First-principles data

bare a-InGaZnO4 surface, one impact of a neutral 5 eV F atom, incident along the normal, aimed at a point 0.1 Å from the highest In atom, on a line that passes 1.69 Å from O at the top and 0.10 Å from In 1.2 Å below the top, slab at 0 K, depths below the host's highest atom, negative above it by r²SCAN molecular dynamics (remark: one trajectory, not a mean; a learned potential made the glass) -> distance from the projectile to its nearest atom (at 56.4 fs) 2.83 Å, distance from the projectile to its nearest atom (at 74.4 fs) 3.38 Å
NbN (niobium mononitride) (space group #187), In impurity, rich limits set by the pure elements or spontaneous vacancies, ignoring other compounds by r2SCAN meta-GGA (remark: not checked against measurements) -> equilibrium activation energy of diffusion as an interstitial, from its most stable site (Nb-rich) 11.78 eV, equilibrium activation energy of diffusion as an interstitial, from its most stable site (N-rich) 14.44 eV